{"formula": "YAl3N4", "sg": "Cm", "case": "Gd on Y's site, an ordered alloy", "xc": "HSE06", "remark": "this charge state isn't settled", "distance between Gd and its nearest neighbor N in the +1 charge state [angstrom]": 2.12, "off-centre displacement of the Gd atom at charge +1 [angstrom]": 0.14, "distance between Gd and its nearest neighbor N in the 0 charge state [angstrom]": 2.15, "off-centre displacement of the Gd atom at charge 0 [angstrom]": 0.01}
{"formula": "GaAl7N8", "sg": "Cm", "case": "Gd on Ga's site, an ordered alloy", "xc": "r2SCAN", "distance between Gd and its nearest neighbor N in the +1 charge state [angstrom]": 2.16, "off-centre displacement of the Gd atom at charge +1 [angstrom]": 0.17, "distance between Gd and its nearest neighbor N in the 0 charge state [angstrom]": 2.19, "off-centre displacement of the Gd atom at charge 0 [angstrom]": 0.04}